DFT-r2SCAN run on cubic Ba2SrUO6 (space group Fm-3m) finished: energy above the hull (EAH) = 74 meV atom⁻¹, cohesive energy per atom = 6.11 eV atom⁻¹, theoretical density = 6.53 g/cm^3, ΔE_f with SOC = -3.300 eV atom⁻¹; vs measured: Ba2SrUO6 (perovskite type): formation enthalpy -3257.3 kJ/mol (298.15 K, solution calorimetry)
r2SCAN+U+rVV10 shifted to the HSE06 gap run on monoclinic RbBiCrCl6 (space group C2) finished: energy at which direct absorption first reaches 1 per micrometre = 3.27 eV, calculated onset–gap separation (E_onset − E_gap) = 0.10 eV, energy at which direct absorption first reaches 10 per micrometre = 5.76 eV, absorption coefficient at 589 nm from direct transitions = 0.00 per μm, ideal solar conversion efficiency of a 0.5 micron thick PV cell without phonon-assisted absorption = 0.9 %